Simulation summary

zinc-blende SiC, (001) in-plane biaxial strain of -2% | Tersoff (force field) | elastic strain energy: 11.16 meV atom⁻¹ | average in-plane stress (σxx + σyy)/2 (tensile > 0): -8.803 GPa
beta-Ge3N4 in P63/m, -3.6% biaxial strain in the (0001) plane, other dimensions held | WC | elastic strain energy: 44.97 meV atom⁻¹ | average in-plane stress (σxx + σyy)/2 (tensile > 0): -17.07 GPa
GeSi₂ in C2/m, biaxially strained by -4.5% in the (001) plane, cell otherwise fixed | Tersoff (force field) | elastic strain energy: 65.71 meV atom⁻¹ | average in-plane stress (σxx + σyy)/2 (tensile > 0): -12.27 GPa
AlH3 in R-3c, +2% uniaxial strain along [0001] | LDA | elastic strain energy: 1.122 meV atom⁻¹ | uniaxial tensile stress (negative in compression): 2.325 GPa
Ga₆P₂As₃Sb in Cm, shear strain of +2.25% between the [100] and [010] directions | PBEsol | elastic strain energy: 1.306 meV atom⁻¹ | τ: 0.822 GPa
ordered MoS₀.₅Se₀.₅Te in P3m1, biaxially strained by +1.5% in the (0001) plane, cell otherwise fixed | PBE+D3(BJ) | elastic strain energy: 5.533 meV atom⁻¹ | average in-plane stress (σxx + σyy)/2 (tensile > 0): 2.941 GPa
Zn₅MgO₆ in C222, uniaxially strained by +3% along [001], zero transverse strain | SevenNet-0 (machine-learned potential) | elastic strain energy: 5.105 meV atom⁻¹ | uniaxial tensile stress (negative in compression): 4.391 GPa
Sc₂O₃ in R3m, ε_[112̄0] = -1.2%, uniaxial | rigid-ion Morse (force field) | elastic strain energy: 0.571 meV atom⁻¹ | uniaxial tensile stress (negative in compression): -1.191 GPa
SiGe in P63mc, +1.5% shear strain between [11-20] and [1-100] | GFN1-xTB (tight binding) | elastic strain energy: 0.681 meV atom⁻¹ | τ: 0.583 GPa
In2Ga3As5 in R3m, +3% biaxial strain in the (0001) plane, other dimensions held | PET-MAD-S 1.6 (machine-learned potential) | elastic strain energy: 18.63 meV atom⁻¹ | average in-plane stress (σxx + σyy)/2 (tensile > 0): 3.762 GPa
VSrKO₄ in Pnma, biaxially strained by +3% in the (100) plane, cell otherwise fixed | PET-OMAD-S (machine-learned potential) | elastic strain energy: 10.20 meV atom⁻¹ | average in-plane stress (σxx + σyy)/2 (tensile > 0): 3.382 GPa
VO2 in I4/mmm, -0.5% biaxial strain in the (100) plane | MACE-MPA-0 (machine-learned potential) | elastic strain energy: 0.190 meV atom⁻¹ | average in-plane stress (σxx + σyy)/2 (tensile > 0): -0.240 GPa
A15 V3Pt in Pm-3n, +3% biaxial strain in the (110) plane | MEAM (force field) | elastic strain energy: 18.36 meV atom⁻¹ | average in-plane stress (σxx + σyy)/2 (tensile > 0): 7.093 GPa
NiAs-type NiSb, (0001) in-plane biaxial strain of -2% | MACE-MPA-0 (machine-learned potential) | elastic strain energy: 10.49 meV atom⁻¹ | average in-plane stress (σxx + σyy)/2 (tensile > 0): -4.777 GPa
TlBr, free-standing 2D crystal, biaxially strained in plane by +0.8% | PBE | elastic strain energy: 0.505 meV atom⁻¹ | mean in-plane stress (σxx + σyy)/2 (negative in compression): 0.199 N/m
SnMgO₃ in R32, ε_[112̄0] = +2.4%, uniaxial | rigid-ion Morse (force field) | elastic strain energy: 3.920 meV atom⁻¹ | uniaxial tensile stress (negative in compression): 4.631 GPa